Cs adatom on a free-standing 1T-HfSe2 monolayer with a nearest-neighbour Se divacancy across the layer, one vacancy in the top and one in the bottom face was studied in RPBE on r2SCAN+rVV10 geometries (remark: the same calculation in r2SCAN+rVV10 missed its lab check; the empty opening is metastable), where its adsorption energy at the most stable site, relative to the isolated atom (positive = bound) equals 2.13 eV, its energy of the transition state for crossing the sheet, with the free atom as zero equals 1.10 eV, its energy change from an adatom on the pristine sheet to the most stable site equals 0.19 eV and its energy change from an adatom on the pristine sheet to the transition state for crossing the sheet equals 3.42 eV.
Within r2SCAN+rVV10, an isolated slab with 5 metal-atom layers built from bulk antipolar Pbca Hf0.5Zr0.5O2 in the (211) orientation (clean film at a biaxial strain of -3%, Hf planes alternating with Zr planes, indexed to a 10.0 × 5.2 × 5.1 Å bulk cell) (remark: this method missed its lab check) is found to have a relative change in interlayer spacing from the bulk value for cation layers 1 and 2 (layer 1 at the face with the higher vacuum level) of 0.7 %, a relative change in interlayer spacing from the bulk value for cation layers 2 and 3 (layer 1 at the face with the higher vacuum level) of 0.2 %, a relative change in interlayer spacing from the bulk value for cation layers 3 and 4 (layer 1 at the face with the higher vacuum level) of 0.4 % and a relative change in interlayer spacing from the bulk value for cation layers 4 and 5 (layer 1 at the face with the higher vacuum level) of 2.2 %.
The reaction Si-O + HBr → Si-Br + H-O of one molecule with one Si-O bond in organosilicate glass (SiCOH) with one methyl group to three Si (modelled as Si30C10O55H30) (at one 1.62 Å bond picked for a low transition state, with the attacked Si bonded to 4 O, and the leaving O to 2 Si at an angle of 122° to the bond, at the transition state) was studied in r2SCAN+rVV10 (remark: the glass is a bond-switching model; the attacked bond doesn't fully break), where its Si–O distance (attacked atom to leaving atom) equals 1.79 Å, its d(Si–Br) between the attacked atom and the Br from the molecule equals 2.84 Å, its internuclear distance r from the transferred H to the Br of the attacking molecule equals 1.88 Å and its distance of the transferred hydrogen atom from the leaving oxygen atom equals 1.06 Å.
A hydroxyl's O at interstitial H (charge +1) in amorphous InGaZnO4 of low density (5.24 g/cm³) was studied in LAK with a full core hole on r2SCAN geometries (remark: such values missed their lab check; a learned potential made the glass; some sites aren't minima in HSE06; some sites include a lasting rearrangement of the glass), where its site-averaged oxygen K-edge X-ray absorption onset for the 6 atoms bound to 2 indium and 1 zinc (taken at 0.25 Mb after 1 eV broadening and calibration to the experimental peak of ZnO) equals 533.32 eV, its site-averaged oxygen K-edge X-ray absorption onset for the 5 atoms bound to 1 indium and 1 gallium (taken at 0.25 Mb after 1 eV broadening and calibration to the experimental peak of ZnO) equals 533.35 eV, its mean O K-edge NEXAFS onset of the 3 sites having 1 In, 1 Ga and 1 Zn as bonded neighbours (threshold of 0.25 Mb, spectra broadened by 1 eV and calibrated to the experimental peak of ZnO) equals 533.76 eV, its mean O K-edge absorption onset over the 3 sites bonded to 3 Zn (cross-section threshold 0.25 Mb, 1 eV broadening, calibrated to the measured ZnO peak) equals 533.38 eV and its E_centroid (O K-edge XAS, 528–548 eV, 1 eV broadening, calibrated to expt. ZnO peak, avg. of 36 sites) equals 539.25 eV.
Within LC-ωPBE-D3(BJ)/SMD//B3LYP-D4, the aqueous cleavage of the In-P bond of In(OH)2(H2O)-PH2 (a cluster model of InP) by HF (6 further explicit waters, etchant at 1 mol/L, a path on which the metal first binds the new group) (remark: this method missed its lab check; the change with temperature is unreliable; the metal has fewer neighbors than in many solids, so may react far more easily than its film; the metal may hold too few waters; ωB97M-V's barriers on metals are below measured ones) is found to have a log10 of the pseudo-first-order Eyring rate constant per bond in s⁻¹ at 80 °C and 1 mol/L etchant of 1.5.
WSe2 (space group P63/mmc) (2H polytype, in tension along [10-10], other stresses relaxed) was studied in optB88-vdW, where its tensile Cauchy stress σ at a strain of 30% equals 21.6 GPa and its tensile Cauchy stress σ at a strain of 32.5% equals 20.5 GPa.
polar Pca2₁ Hf0.5Zr0.5O2 with cation-site fractions of 6.25% Mg and 12.5% Ta (zero stress, single Hf13Zr13Ta4Mg2O64 SQS, lowest-energy unconstrained switching path found, 32 f.u. reversed) was studied in HSE06 on r2SCAN+rVV10 geometries, where its calculated electronic band gap (at the transition state) equals 5.2 eV.
The reaction O-Zr(NMe2)(OH)2* + H2O → O-Zr(OH)3* + HNMe2 (co-reactant's ligand exchange; following O-H* + Zr(NMe2)4 → O-Zr(NMe2)3* + HNMe2 and then O-Zr(NMe2)3* + H2O → O-Zr(NMe2)2(OH)* + HNMe2 and then O-Zr(NMe2)2(OH)* + H2O → O-Zr(NMe2)(OH)2* + HNMe2; the grafted Zr is bonded to one O and one OH of the surface) on α-cristobalite SiO2(101) surface with 4.9 single silanol groups/nm² (cell area 1.63 nm²) was studied in r2SCAN+rVV10, where its d(Zr–O) of the new bond in the product equals 1.92 Å.
A vacancy of Si next to interstitial O in zinc-blende SiGe (space group F-43m) (an ordered alloy, net spin 1 μB at charge -1 and 0 μB at charge -2) was studied in DD-r2SCAN (remark: the same atoms are lower as another defect; such values missed their lab check), where its vertical emission energy for radiative electron capture at charge state -1 equals 0.09 eV, its vertical optical transition energy for electron ionization at q = -2 equals 0.37 eV, its photon energy of vertical emission on hole capture at charge -2, if radiative equals 0.73 eV and its vertical excitation energy from the VBM to the defect level, initial charge state -1 equals 1.01 eV.
A Zn atom (neighbours O at 1.95, 1.99, 2.03 and 2.05 Å; nearest metal Zn at 2.94 Å; 2.12 Å from the defect) at an O vacancy (charge +2; the missing O was bonded to 1 In and 4 Zn; nearest metals Zn at 2.0 Å, Zn at 2.1 Å, Zn at 2.3 Å, In at 2.4 Å and Zn at 3.0 Å) in amorphous In-Zn mixed oxide with a molar In-to-Zn ratio of 1:3 was studied in LAK ΔSCF on r2SCAN geometries (remark: not checked against measurements; a learned potential made the glass; includes a lasting rearrangement of the glass; without the cell's charged background, about 0.2 eV higher per unit of positive charge), where its E_B(Zn 2p) − ⟨E_B(Zn 2p, defect-free film)⟩ equals 0.40 eV.
Within r2SCAN+rVV10, the reaction Zr-O + H2S → Zr-SH + H-O of one molecule with one Zr-O bond in non-crystalline ZrO2 (scission of one 1.96 Å bond chosen for its low-energy product, with 6 O around the attacked zirconium and 2 Zr subtending 146° at the leaving oxygen) (remark: a learned potential made the glass; other bonds change too) is found to have a ZPE(pre-reaction complex) − ZPE(free molecule) − ZPE(empty glass) of 0.15 eV, a zero-point energy (ZPE) contribution to the transition state energy, referenced to the isolated molecule and the empty glass of 0.03 eV and a ZPVE contribution to the reaction energy ΔE_r (w.r.t. the gas-phase reactant and guest-free glass) of 0.19 eV.
The reaction Si-CH3 + CH3OH → Si-OCH3 + CH4 of one molecule with one Si-CH3 bond in Si22C22O33H66 supercell representing low-k OSG (SiCOH) with one terminal methyl per Si (single typical site: bond length 1.84 Å, Si under attack with 3 O and 1 C neighbors, departing C with 3 H and 1 Si neighbors and angles to the bond of 110°, 111° and 112°) was studied in PBE0-D3(BJ) on r2SCAN+rVV10 geometries (remark: the same calculation in r2SCAN+rVV10 missed its lab check on reaction energies; the glass is a bond-switching model), where its reaction energy E_rxn (w.r.t. the isolated molecule and bare glass, by-product outgassed, negative if downhill) equals -1.10 eV.
Within r²SCAN, Ti in fcc Rh: grain-boundary diffusion, Σ9 (221)[1-10] symmetric tilt (remark: this method missed its lab check) is found to have a segregation energy from the energetically most favorable site in bulk rhodium (negative if exothermic) of -0.18 eV.
Within a mean-field microkinetic model on r2SCAN+rVV10//rev-vdW-DF2 (worse than guessing on published processes), thermal NiSi2 ALD on Si-terminated NiSi2(111) with the amidinate precursor Ni(Me-amd)2 pulsed before the co-reactant SiH2I2 (doses: 10 Pa for 2 s then 100 Pa for 10 s, with 5 s purges, Me-amd: N,N'-dimethylacetamidinate) (remark: this model missed its lab check; growth from the precursor alone may be false; the precursor already loosens a ligand as it lands; the model has no sink for the precursor's carbon, so any that stays limits growth; saturation is unsure, as dense layers rebuild the surface; no growth of NiSi2, with solid C favoured; that may be false, as this functional puts deposition too far uphill) is found to have a net areal density of Ni atoms added per cycle at 300 °C of 0.0063 atoms/nm² and a net areal density of Si atoms added per cycle at 300 °C of 0.00 atoms/nm².
Within rev-vdW-DF2, SiH3Cl on silicon-terminated tetragonal MoSi2(112) with a pre-existing N(CH3)2 coverage of 4.0 per nm² (supercell area of 1.24 nm²) is found to have a net charge of the adsorbed species by Bader analysis of -0.01 e, a Δφ on adsorption of 0.24 eV and a highest-frequency harmonic mode of the adsorbate of 2194 1/cm.
An O atom (bonded to 4 In at 2.14 to 2.32 Å) in amorphous In2O3 (a-In2O3) (defect-free, melt-quenched sample 5) was studied in LAK on r2SCAN geometries (remark: such values missed their lab check; a learned potential made the glass), where its ¹⁷O NMR quadrupolar coupling parameter C_Q equals -2.34 MHz.